formula, symmetry, functional, shear modulus [GPa], Young's modulus [GPa]
AlSiP3, "Pnma, No. 62", r²SCAN, 68, 164
Gd2O2Te (gadolinium oxytelluride), "I4/mmm, No. 139", r²SCAN, 41, 106
Al2RhNi, "P4/mmm, No. 123", r²SCAN, 90, 233
Pt3YGe, "P4mm, No. 99", r²SCAN, 53, 140